Computed values

Q: What does ωB97X-D3(BJ) give for gaseous AsOBr2⁻ (singlet, anion of: dibromooxoarsenic)?
A: The zero-point energy is 0.120 eV.

Task: estimate the r²SCAN+rVV10 result for an K adatom on suspended graphene with a double vacancy in which 4 of the edge carbons are substituted by O (at the highest point of the minimum-energy path through the sheet).
Answer: perpendicular distance from the mid-plane of the sheet 0.00 Å, Bader charge on the K atom 0.85 e, Hirshfeld spin population of K, N↑ − N↓ 0.00 μB, M_tot 0 μB, shortest K–O interatomic distance 2.27 Å and shortest K–C interatomic distance 2.69 Å

Q: What does LC-ωPBE-D3(BJ)/SMD//B3LYP-D4 with no outer waters give for the aqueous conversion of [BiCl(H2O)7]²⁺ (dodecahedral, singlet) to [BiCl(H2O)5]²⁺ (pentagonal pyramidal, singlet) (atom balance closed with H2O(liq)) (remark: not checked against measurements)?
A: The standard ΔG at 25 °C is 3.5 kJ/mol.

Task: estimate the HSE06 result for Ru on Al's site in alpha-Al2O3 (space group R-3c) (net spin 2 μB at charge -3 and 1 μB at charge -4, in a metastable form at charge -3) (remark: one charge is never the lowest (negative U); an unsure charge correction; from an extrapolated curve; such values missed their lab check).
Answer: reorganisation energy λ for q = -4, starting at the q = -3 equilibrium geometry 2.53 eV